DFT results

Formula  Space group  System  Method  Remark  Result
zinc-blende GaAs  F-43m  B on Ga's site next to a vacancy of Ga, charge 0, spin 3/2, about Cs symmetry, nucleus: Ga with 4 As at 2.44 to 2.49 Å, 2.49 Å from the atom with the most spin, mean of 2 alike  r2SCAN on HSE06 geometries  the ground state is unsure  N↑ − N↓ in the atom's Voronoi cell 0.013 electrons
baddeleyite-type HfO2  -  titanium on the hafnium site adjacent to nitrogen at an interstitial site, charge 0, spin 1/2, about C1 symmetry, nucleus: Hf with 6 O at 2.03 to 2.25 Å and 1 N at 2.24 Å, 2.24 Å from the atom with the most spin  HSE06  this charge is never the stable one  N↑ − N↓ in the atom's Voronoi cell 0.006 electrons; p-projected spin magnetization within the atom's PAW sphere 0.001 electrons; integrated d spin density inside the atomic PAW sphere 0.001 electrons
monoclinic O2Zr  -  rhodium on the zirconium site, charge 0, spin 1/2, about C1 symmetry, nucleus: Zr with 7 O at 2.07 to 2.27 Å, 3.61 Å from the atom with the most spin  r2SCAN on HSE06 geometries  -  N↑ − N↓ in the atom's Voronoi cell 0.003 electrons
GaP  -  tellurium on the phosphorus site adjacent to a gallium-site vacancy, charge +1, spin 3/2, about C3v symmetry, nucleus: P with 4 Ga at 2.35 to 2.38 Å, 6.68 Å from the atom with the most spin, mean of 3 alike  r2SCAN on HSE06 geometries  the ground state is unsure  N↑ − N↓ in the atom's Voronoi cell 0.015 electrons
4H-SiC  P63mc  Cl on C's site next to Ga on Si's site, 4H polytype, charge -1, spin 1/2, on the hexagonal site of C and the hexagonal site of Si, about C1 symmetry, nucleus: Si with 4 C at 1.89 Å and 1 Si at 2.63 Å, 2.63 Å from the atom with the most spin  r2SCAN on HSE06 geometries  -  N↑ − N↓ in the atom's Voronoi cell 0.058 electrons
A-La2O3  -  yttrium on the lanthanum site adjacent to interstitial oxygen, charge -1, spin 1/2, about Cs symmetry, nucleus: Y with 7 O at 2.17 to 3.03 Å, part of the defect, 2.17 Å from the atom with the most spin  PBEsol on HSE06 geometries  this charge is never the stable one  N↑ − N↓ in the atom's Voronoi cell 0.002 electrons
ordered Hf0.5Zr0.5O2  No. 7  tantalum on the hafnium site adjacent to yttrium on the zirconium site, polar orthorhombic phase, Hf and Zr in alternate (001) planes, charge -1, spin 1/2, about C1 symmetry, nucleus: Ta with 7 O at 1.95 to 2.29 Å, part of the defect and with the most spin  HSE06  -  N↑ − N↓ in the atom's Voronoi cell 0.691 electrons; atomic s spin population ρs (PAW sphere) 0.086 electrons; p-projected spin magnetization within the atom's PAW sphere 0.001 electrons; integrated d spin density inside the atomic PAW sphere 0.685 electrons; f-orbital spin population in the atom's PAW sphere 0.001 electrons
Si  -  substitutional zinc impurity adjacent to chromium at an interstitial site, charge +1, spin 3/2, about C3v symmetry, nucleus: Si with 3 Si at 2.36 Å, 1 Zn at 2.55 Å and 1 Cr at 2.61 Å, 2.61 Å from the atom with the most spin, mean of 3 alike  r2SCAN on HSE06 geometries  may be spin-contaminated  N↑ − N↓ in the atom's Voronoi cell -0.064 electrons
Ge  -  germanium vacancy adjacent to fluorine at an interstitial site, at the measured lattice, charge -1, spin 1, about Cs symmetry, nucleus: Ge with 4 Ge at 2.45 to 2.47 Å, 4.17 Å from the atom with the most spin, mean of 2 alike  HSE06  the ground state is unsure; probably depends on the cell's size  N↑ − N↓ in the atom's Voronoi cell 0.035 electrons; atomic s spin population ρs (PAW sphere) 0.005 electrons; p-projected spin magnetization within the atom's PAW sphere 0.016 electrons; integrated d spin density inside the atomic PAW sphere 0.001 electrons
cassiterite (O2Sn)  -  tantalum on the tin site adjacent to zinc on the tin site, charge 0, spin 1/2, about Cs symmetry, nucleus: Sn with 6 O at 2.00 to 2.17 Å, 2.17 Å from the atom with the most spin  HSE06  -  N↑ − N↓ in the atom's Voronoi cell -0.006 electrons; atomic s spin population ρs (PAW sphere) -0.003 electrons; p-projected spin magnetization within the atom's PAW sphere -0.007 electrons; integrated d spin density inside the atomic PAW sphere -0.003 electrons; f-orbital spin population in the atom's PAW sphere 0.001 electrons
low quartz (O2Si)  -  rhenium on the silicon site, charge +2, spin 1/2, about C2 symmetry, nucleus: Si with 4 O at 1.58 to 1.72 Å, 3.27 Å from the atom with the most spin, mean of 2 alike  HSE06  -  N↑ − N↓ in the atom's Voronoi cell 0.004 electrons; atomic s spin population ρs (PAW sphere) 0.001 electrons; p-projected spin magnetization within the atom's PAW sphere 0.003 electrons; integrated d spin density inside the atomic PAW sphere 0.001 electrons
cubic Y2O3  Ia-3  Al on Y's site next to interstitial H, charge +2, spin 1/2, on the Y site with 6 O at a mean 2.28 Å, about C1 symmetry, nucleus: O with 4 Y at 2.23 to 2.38 Å, 2.75 Å from the atom with the most spin  r2SCAN on HSE06 geometries  -  N↑ − N↓ in the atom's Voronoi cell 0.102 electrons